We ran r²SCAN on wakefieldite (yttrium orthovanadate) and found that its magnetic moment per atom is 0.00 μ_B/atom.

We ran rev-vdW-DF2 on ordered SrBiI0.5Br0.5 (No. 129) and found that its magnetic moment per atom is 0.00 μ_B/atom.

We ran r²SCAN on LuO (lutetium monoxide) (No. 225) and found that its magnetic moment per atom is 0.00 μ_B/atom.

When AgCuI2 (No. 115) is calculated with r2SCAN+D4, the magnetic moment per atom is 0.00 μ_B/atom.

When CeO7P2 (No. 29) is calculated with r²SCAN, the magnetic moment per atom is 0.00 μ_B/atom.

We ran vdW-DF-cx on BaSeS (Cc) and found that its magnetic moment per atom is 0.00 μ_B/atom.

We ran r²SCAN on ordered Ga0.5Al0.5N (No. 33) and found that its magnetic moment per atom is 0.00 μ_B/atom.

When Tl3PbBr5 (trithallium lead pentabromide) (No. 19) is calculated with r2SCAN+rVV10, the magnetic moment per atom is 0.00 μ_B/atom.

When MgPdZn2 (No. 216) is calculated with r²SCAN, the magnetic moment per atom is 0.00 μ_B/atom.

When AgSiSr (No. 194) is calculated with r²SCAN, the magnetic moment per atom is 0.00 μ_B/atom.

We ran r2SCAN+rVV10 on Ba2KO5V (No. 140) and found that its magnetic moment per atom is 0.00 μ_B/atom.

We ran r²SCAN on ZnTiN2 (zinc titanium nitride) (No. 26) and found that its magnetic moment per atom is 0.00 μ_B/atom.

We ran r²SCAN on Sr4CdZnP4 (P21/m) and found that its magnetic moment per atom is 0.00 μ_B/atom.

We ran r2SCAN+rVV10 on CsBrCl4 (P-1) and found that its magnetic moment per atom is 0.00 μ_B/atom.

We ran PBEsol on double perovskite La2MgO6Zr and found that its magnetic moment per atom is 0.00 μ_B/atom.

When Al5PdTh3 (No. 189) is calculated with r²SCAN, the magnetic moment per atom is 0.00 μ_B/atom.

We ran r2SCAN+U on WO3 (tungsten trioxide) (No. 8) and found that its magnetic moment per atom is 0.00 μ_B/atom.

We ran r2SCAN+rVV10 on AgSrO2 (P4/mmm) and found that its magnetic moment per atom is 0.00 μ_B/atom.

When Br6GePbRb2 (No. 7) is calculated with PBE, the magnetic moment per atom is 0.00 μ_B/atom.

We ran r²SCAN on B2Ir4Sn (No. 140) and found that its magnetic moment per atom is 0.00 μ_B/atom.

When RuB2 (ruthenium diboride) (No. 166) is calculated with r²SCAN, the magnetic moment per atom is 0.00 μ_B/atom.

When B4BeCo2Ni2 (No. 71) is calculated with r²SCAN, the magnetic moment per atom is 0.00 μ_B/atom.

We ran r²SCAN on In2LiSb (No. 123) and found that its magnetic moment per atom is 0.00 μ_B/atom.

When NbPSi (No. 129) is calculated with r²SCAN, the magnetic moment per atom is 0.00 μ_B/atom.